DFT results

We ran r²SCAN shifted to the HSE06 gap on Ca6PuO8 (Fm-3m) and found that its direct absorption onset at α = 10 μm⁻¹ is 6.73 eV, its α at 589 nm (direct transitions only) is 0.00 per μm and its photovoltaic efficiency limit of a 0.5 μm film from direct optical transitions is 0.0 %.

When Y4CSe3 (I4/mmm) is calculated with DFT-r2SCAN, the ε′(633 nm) is 3.9 and the ε_2 at 633 nm is 3.3.

We ran r²SCAN+U on cubic RbNiF3 and found that its electric field gradient V_zz at Rb is 0.00 ×10²¹ V/m², its electric field gradient V_zz at Ni is 0.00 ×10²¹ V/m², its electric field gradient V_zz at F is 11.5 ×10²¹ V/m² and its fluorine electric field gradient (EFG) asymmetry parameter is 0.00.

When rhombohedral ordered CaGa0.5Al1.5 (R-3m) is calculated with DFT-r2SCAN, the colour parameter L* is 79, the a* coordinate in CIELAB color space is 7, the yellowness (b*) is -2 and the metric chroma C*_ab is 7.

When orthorhombic ZnGa (Cmcm) is calculated with DFT-r2SCAN, the unsigned quadrupole coupling constant (QCC) of Ga is 12.5 MHz and the highest NQR transition frequency for Ga is 6.74 MHz.

We ran DFT-r2SCAN on tetragonal Ca2Ir4ZnSi3 (P-4m2) and found that its average interband ε₂ between 800 and 2500 nm is 38.

We ran DFT-r2SCAN on orthorhombic LaAu2Al5 (Immm) and found that its colour parameter L* is 82, its a* coordinate in CIELAB color space is 0.00, its yellowness (b*) is -3 and its metric chroma C*_ab is 3.

We ran DFT-r2SCAN on triclinic Tl3AuO6 (P-1) and found that its number of 2p electrons per oxygen atom in filled states is 4.9 and its occupied O 2p band center relative to the Fermi level is -2.60 eV.